DFT results

Within ωB97M-V/SMD//B3LYP-D4, the third transition state in the aqueous cleavage of the Si-N bond of Si(OSiH3)(NH2)2-NHSiH3 (a cluster model of silicon oxynitride) by water (helped by NH3) (3 further explicit waters, etchant at 1 mol/L, associative path; at this point: H transfer) is found to have a Si-N Wiberg bond order (bond to the leaving group) of 0.75, an intrinsic atomic orbital charge on the central Si of 1.74 e and an intrinsic atomic orbital charge on the leaving N of -1.17 e.
Within r2SCAN on HSE06 geometries, the point defect Mn(Ti) in anatase titania (charge +1, spin 2, about Cs symmetry, nucleus: O with 1 Mn at 1.88 Å and 2 Ti at 1.95 Å, 1.88 Å from the atom with the most spin) (remark: a lower, rearranged state exists; a state with opposed spins is lower; the ground state is unsure; in a test radical the isotropic part was over 25% off the all-electron value) is found to have an isotropic ¹⁷O hyperfine coupling a of -0.90 MHz and an axial ¹⁷O hyperfine coupling b (A∥ = a + 2b) of 2.07 MHz.
A Sn(Si)-P(Si) pair in α-quartz silicon dioxide (P3_221, No. 154) (charge 0, spin 1/2, about C1 symmetry, nucleus: Sn with 4 O at 1.96 to 2.17 Å, part of the defect and with the most spin) was studied in r2SCAN on HSE06 geometries, where its net spin on the atom (in its Voronoi cell) equals 0.471 electrons.
A Ti(Si)-S(C) pair in 4H-silicon carbide (P6_3mc, No. 186) (4H polytype, charge 0, spin 1, on the quasi-cubic site of C and the quasi-cubic site of Si, about C3v symmetry, nucleus: Si with 4 C at 1.83 to 1.94 Å, 2.71 Å from the atom with the most spin, mean of 3 alike) was studied in DD-PBE0 on HSE06 geometries, where its net spin on the atom (in its Voronoi cell) equals 0.033 electrons.